Computed values

With DFT (r2SCAN), we obtain for InBP2 (space group P-4m2) a ΔE_f of -0.02 eV atom⁻¹. With DFT (r2SCAN), we obtain for PdPtB (space group Cm) a ΔE_f of -0.31 eV atom⁻¹. Calculations on rhombohedral MgZnO2 (space group R-3m) with DFT (r2SCAN) yield a ΔE_f of -2.30 eV atom⁻¹. With AM05, we obtain for orthorhombic MgIn2SnAs4 (space group Aem2) (remark: doubtful: it includes the strain energy of another functional's geometry) a ΔE_f of -0.23 eV atom⁻¹. With DFT (PBEsol), we obtain for monoclinic Sr2ZnN2O8 (space group C2/m) a ΔE_f of -1.34 eV atom⁻¹. Calculations on trigonal MnFe2Co4Pt2 (space group P3m1) with PET-OMat-S (machine-learned potential) yield a ΔE_f of 0.03 eV atom⁻¹. Calculations on Ba2Au6AlTl5 (space group Pm) with DFT (r2SCAN) yield a ΔE_f of -0.41 eV atom⁻¹. Calculations on CuCd2AlTe4 (space group I-42m) with PET-MAD-S 1.6 (machine-learned potential) yield a ΔE_f of -0.50 eV atom⁻¹. Calculations on tetragonal Li2CdSiS4 (space group I-42m) with DFT (LDA) (remark: doubtful: it includes the strain energy of another functional's geometry) yield a ΔE_f of -1.07 eV atom⁻¹. With DFT (PBEsol), we obtain for tetragonal Ni4CoAl5 (space group P4/mmm) a ΔE_f of -0.66 eV atom⁻¹. With hybrid DFT (HSE06), we obtain for monoclinic Mg4CdSnS6 (space group P2/m) a ΔE_f of -1.19 eV atom⁻¹. Calculations on Ca4Au2O (space group P21/m) with MS-B86bl (remark: doubtful: it includes the strain energy of another functional's geometry) yield a ΔE_f of -1.17 eV atom⁻¹. With DFT (r2SCAN), we obtain for rhombohedral SbAlO3 (space group R3m) a ΔE_f of -2.31 eV atom⁻¹. With DFT (PBEsol), we obtain for tetragonal La2Ni4Al3Si (space group P-4m2) a ΔE_f of -0.58 eV atom⁻¹. Calculations on tetragonal Rh2CoGe (space group I4/mmm) with vdW-DF2 yield a ΔE_f of -0.10 eV atom⁻¹. With SevenNet-l3i5 (machine-learned potential), we obtain for hexagonal BaAu2Ge (space group P6_3/mmc) a ΔE_f of -0.56 eV atom⁻¹. With DFT (r2SCAN), we obtain for Ni4Mo3WSe16 (space group C2) a ΔE_f of -0.29 eV atom⁻¹. Calculations on tetragonal CaMgIn2Al (space group I-4m2) with hybrid DFT (HSE06) (remark: doubtful: it includes the strain energy of another functional's geometry) yield a ΔE_f of -0.27 eV atom⁻¹. Calculations on monoclinic Zr2SnSe6 (space group C2/m) with hybrid DFT (HSE06) (remark: doubtful: it includes the strain energy of another functional's geometry) yield a ΔE_f of -1.13 eV atom⁻¹. Calculations on Ca2GeS3 (space group C2/c) with SevenNet-l3i5 (machine-learned potential) yield a ΔE_f of -1.46 eV atom⁻¹. With PET-OMAD-S (machine-learned potential), we obtain for PbZrN2 (space group R-3m) a ΔE_f of -0.72 eV atom⁻¹. With rev-vdW-DF2, we obtain for hexagonal Mo3WSe8 (space group P-6m2) a ΔE_f of -0.65 eV atom⁻¹. With PET-OMat-S (machine-learned potential), we obtain for tetragonal Co5AlSi4 (space group P4/mmm) a ΔE_f of -0.48 eV atom⁻¹. With rMS-RPBEl, we obtain for tetragonal Y2BiN2 (space group I4/mmm) a ΔE_f of -0.71 eV atom⁻¹. Calculations on orthorhombic In4GaP3As2 (space group Imm2) with PET-OMat-S (machine-learned potential) yield a ΔE_f of -0.25 eV atom⁻¹. With DFT (PBEsol), we obtain for tetragonal URhP2 (space group P4/nmm) a ΔE_f of -0.85 eV atom⁻¹. Calculations on orthorhombic Ru3Pd3Al5Ge (space group Cmm2) with MS-PBEl (remark: doubtful: it includes the strain energy of another functional's geometry) yield a ΔE_f of -0.84 eV atom⁻¹. With hybrid DFT (HSE06), we obtain for CaCu6As2 (space group P4/mmm) (remark: doubtful: it includes the strain energy of another functional's geometry) a ΔE_f of -0.30 eV atom⁻¹. With rVV10, we obtain for monoclinic Hf4Se5S3 (space group Pm) (ordered, space group Pm, 50% unlike pairs) a ΔE_f of -1.42 eV atom⁻¹. Calculations on Sc2SnGeSb2Te8 (space group Pm) with SevenNet-0 (machine-learned potential) (remark: doubtful: it includes the strain energy of another functional's geometry) yield a ΔE_f of -0.56 eV atom⁻¹. Calculations on Rb4OsO4 (space group C2/m) with DFT (LDA) (remark: doubtful: it includes the strain energy of another functional's geometry) yield a ΔE_f of -1.49 eV atom⁻¹. Calculations on tetragonal MgPt2Al (space group P4/mmm) with hybrid DFT (HSE06) (remark: doubtful: it includes the strain energy of another functional's geometry) yield a ΔE_f of -1.13 eV atom⁻¹.